Computed values

1. CoFCl, neutral Co vacancy in a sheet, periodic cell with 36 atoms: r²SCAN (remark: doubtful: it relaxed to a cell whose proportions differ from the given one's by over 8%) net spin moment of the cell 35 μB, largest spin moment on one atom 2.760 μB
2. BaBr2F8 [I-4], S incorporated on the F sublattice (site 2 of 4), substituted fraction x = 1/32: PBEsol net spin moment of the cell 1 μB, largest spin moment on one atom 0.430 μB
3. BaCoSe2O8 [R-3], N incorporated on the O sublattice (4-fold site), substituted fraction x = 1/24: r²SCAN net spin moment of the cell 10 μB, largest spin moment on one atom 2.807 μB
4. CdZnGeO4 [Cm], neutral F interstitial, 28-atom cell: PBEsol net spin moment of the cell 1 μB, largest spin moment on one atom 0.129 μB
5. Ag2TlBiCl6 [R3], neutral Ag vacancy (site 2 of 2), 30-atom cell: PBEsol (remark: doubtful) net spin moment of the cell 0.332 μB, largest spin moment on one atom 0.043 μB
6. Ba2SiS4 [Ama2], Sb incorporated on the Si sublattice, substituted fraction x = 1/4: BLYP net spin moment of the cell 1 μB, largest spin moment on one atom 0.180 μB
7. ZnWO4 [P2/c], P substituting for Zn, 1 in 8: HLE16 net spin moment of the cell 1.002 μB, largest spin moment on one atom 0.911 μB
8. W3Se2Te4 [P-6m2], I incorporated on the Se sublattice, substituted fraction x = 1/8: rVV10 (remark: doubtful) net spin moment of the cell 0.089 μB, largest spin moment on one atom 0.023 μB
9. Ga4As3Bi [C2], Zn incorporated on the Ga sublattice (next to 2 As and 2 Bi), substituted fraction x = 1/24: HSE06 (remark: doubtful) net spin moment of the cell 0.272 μB, largest spin moment on one atom 0.035 μB
10. Cs2CaCl2I2 [I4/mmm], Te incorporated on the I sublattice, substituted fraction x = 1/10: r²SCAN+D3(BJ) net spin moment of the cell 1 μB, largest spin moment on one atom 0.657 μB
11. ilmenite-type ZnSnO3 [R-3], Fe substituting for Sn, 1 in 8: PBEsol+U net spin moment of the cell 4 μB, largest spin moment on one atom 3.816 μB
12. K3CrO8 [I-42m], Rb incorporated on the K sublattice (12-fold site), substituted fraction x = 1/6: r²SCAN net spin moment of the cell 2 μB, largest spin moment on one atom 1.120 μB
13. Li2MnSnSe4 [I-4], neutral native Se interstitial, periodic cell with 32 atoms: r²SCAN net spin moment of the cell 0.000 μB, largest spin moment on one atom 4.430 μB
14. SrSnO3 [Imma], Ir incorporated on the Sn sublattice, substituted fraction x = 1/6: PBE0 net spin moment of the cell 1 μB, largest spin moment on one atom 0.590 μB
15. LiCa4B3N6 [Im-3m], neutral B vacancy, periodic cell with 28 atoms: r²SCAN+SOC net spin moment of the cell 1 μB, largest spin moment on one atom 0.325 μB, largest orbital moment on one atom, in size 0.005 μB
16. CuTiO3 [P-1], neutral Ti vacancy, periodic cell with 30 atoms: LDA (remark: doubtful) net spin moment of the cell 0.183 μB, largest spin moment on one atom 0.085 μB
17. KLaFe2O6 [P4/mmm], neutral La vacancy, 40-atom cell: r²SCAN (remark: doubtful) net spin moment of the cell 30.56 μB
18. Ga3AlN4 [R3m], neutral Ga vacancy (site 3 of 3), periodic cell with 32 atoms: vdW-DF net spin moment of the cell 3 μB, largest spin moment on one atom 0.748 μB
19. Cd2Sn2As3Sb [C2], neutral Sn on the Sb site, periodic cell with 32 atoms: AM05 (remark: doubtful) net spin moment of the cell 0.002 μB, largest spin moment on one atom 0.000 μB
20. 2H-CuAlO2 [P63/mmc], Ru substituting for Al, 5.56% Ru: PBEsol net spin moment of the cell 1 μB, largest spin moment on one atom 0.621 μB
21. Rb2TaSCl5 [I4mm], neutral Cl vacancy (5-fold site), periodic cell with 36 atoms: HSE06 (remark: doubtful) net spin moment of the cell 1 μB
22. chalcopyrite AgInS2 [I-42d], Ta incorporated on the Ag sublattice, substituted fraction x = 1/10: r²SCAN (remark: doubtful: the moment doesn't fit the electron count, so bands are partly filled on this k-mesh) net spin moment of the cell 1.259 μB, largest spin moment on one atom 0.616 μB
23. scheelite-type ScVO4 [I41/a], Zn substituting for V, 1 in 4: GAM net spin moment of the cell 3 μB, largest spin moment on one atom 0.630 μB
24. Ga4Se3S [Pmn21], neutral Ga vacancy (site 4 of 4), periodic cell with 32 atoms: rVV10 (remark: doubtful) net spin moment of the cell 0.423 μB, largest spin moment on one atom 0.040 μB